| Formula | Symmetry | Case | Method | Remark | Result |
|---|---|---|---|---|---|
| CoSi2 (cobalt disilicide) | Fm-3m, No. 225 | platinum diffusing by the vacancy mechanism, starting from Pt on Si's site and a vacancy of Si, whose lowest pair has Pt moved to Co's site | r2SCAN | a structure wasn't relaxed in its final electronic state | Bader charge of Pt (at the transition state) -1.19 e; magnetic moment of Pt (at the transition state) 0 μB; relaxation volume (at the transition state) -2.3 Å³; shortest Pt-Si distance (at the transition state) 2.33 Å; shortest Pt-Co distance (at the transition state) 2.42 Å |
| pristine Pt(111) | - | surface Pt atom (bonded to 9 Pt, and to Si of the adsorbate; 0.1 Å above the adsorbate-free surface's top heavy atom; one of 2 alike) beside the adsorbed product of the step SiH2Cl* → SiH2* + Cl* (earlier: SiH2Cl2 dissociates at its bond to Cl), coverage 0.94 per nm² | r2SCAN on r2SCAN+rVV10 geometries | the program warned about the relaxation's electronic state; the product may have lower forms | Bader charge of Pt (ground state) -0.48 e; Bader charge of Pt (with the core hole, counting its charge) -0.35 e |